* surface reaction MoOCl4* + Al* ⟶ MoOCl3* + AlCl* on the Mo(321) slab: optB88-vdW//rev-vdW-DF2 (remark: this method puts whole depositions too far uphill) surface reaction energy ΔE, each adsorbate in its own cell -1.15 eV
* elementary step SiH3OCH(CH2N(CH3)2)(CH3)* → SiH3* + dmap* over Ni(111), dmap: 1-dimethylamino-2-propoxide: rev-vdW-DF2 (remark: not checked against measurements) surface reaction energy ΔE, each adsorbate in its own cell -1.61 eV
* CH3C(CH2)NCHC* ⟶ CH2C(CH2)NCHC* + H* at the Ni-terminated (100) facet of δ-phase Ni2Si (lattice constants b < a < c): rev-vdW-DF2 (remark: not checked against measurements; the surface itself rearranges) surface reaction energy ΔE, each adsorbate in its own cell 0.32 eV
* OH-terminated amorphous Al2O3 (7.2 OH nm⁻²), reaction O-H* + Ru(cymene)(chd) → O-Ru(cymene)(chd·H)* (Ru(cymene)(chd) = (1,3-cyclohexadiene)(p-cymene)ruthenium), simulation cell cross-section 1.11 nm²: HSE06-D3(BJ)//r2SCAN+rVV10 (remark: not checked against measurements; one patch of a glass that a learned potential made; the slab has a lower form) ΔE_rxn (separated reactants → adsorbed products) -0.53 eV
* the reaction TiCl* + H* → Ti* + HCl* on Si-terminated C54-TiSi2(111): r2SCAN+rVV10//rev-vdW-DF2 (remark: this method puts whole depositions too far uphill) surface reaction energy ΔE, each adsorbate in its own cell 2.22 eV
* the reaction Rh(CH2CHCH2)(CO)2* + O* → Rh(CO)2* + CH2CH(CH2)O* on Rh(211): RPBE//rev-vdW-DF2 (remark: this method puts whole depositions too far uphill) surface reaction energy ΔE, each adsorbate in its own cell 1.04 eV
* the reaction CF2C(O)CCO* → CFC(O)CCO* + F* on Cu(111): optB88-vdW//rev-vdW-DF2 (remark: not checked against measurements) surface reaction energy ΔE, each adsorbate in its own cell -0.17 eV
* bond scission of adsorbed CH3C(O)NCH2 that gives CH3C(O)NCH* and H* on ruthenium (0001): RPBE//rev-vdW-DF2 (remark: not checked against measurements) surface reaction energy ΔE, each adsorbate in its own cell 0.04 eV
* C6* chain cleavage to CCCC* and C2* over Al/Rh-terminated RhAl(110), chain-C6: a chain of bare carbon atoms: RPBE//rev-vdW-DF2 (remark: not checked against measurements) surface reaction energy ΔE, each adsorbate in its own cell 0.39 eV
* SiH2I* dissociation to SiHI* and H* on Mo/Si-terminated t-MoSi2(110): optB88-vdW//rev-vdW-DF2 (remark: not checked against measurements) surface reaction energy ΔE, each adsorbate in its own cell 0.21 eV
* OH-terminated amorphous HfO2 (6.7 OH nm⁻²), reaction [I]* + HfCl4 → Cl* + [I]HfCl3* at a full inhibitor layer of iodoethane (bound by EtI → C2H5* + I*; 1.7 per nm²), less one molecule per cell,, simulation cell cross-section 1.19 nm²: rev-vdW-DF2//r2SCAN+rVV10 (remark: not checked against measurements; in the adsorbed product the ligand only bridges to the surface; one patch of a glass that a learned potential made) ΔE_rxn (separated reactants → adsorbed products) -1.43 eV
* CH3CH(CH3)O* dissociation to CH3C(CH3)O* + H* on the (110) face of the γ phase of TiAl, Al-terminated: RPBE//rev-vdW-DF2 (remark: not checked against measurements) surface reaction energy ΔE, each adsorbate in its own cell 0.62 eV